Computed values

bare α-Al<sub>2</sub>O<sub>3</sub> (0001) substrate, surface Al atom (bonded to 3 O, and to F of the adsorbate; 0.4 Å above the adsorbate-free surface's top heavy atom) beside reacted SF4 (split into F3S (on O) and F (on Al)), θ = 0.73 nm⁻² by r2SCAN ΔSCF on r2SCAN+rVV10 geometries (remark: its lab check passed, but had no case like this; other products may be lower) => core-level Al 2p3/2 binding-energy shift (relative to the substrate's own line) -0.67 eV, initial-state part of the Al 2p3/2 shift (relative to the substrate's own line) -1.24 eV, final-state (screening) part of the Al 2p3/2 shift (relative to the substrate's own line) 0.57 eV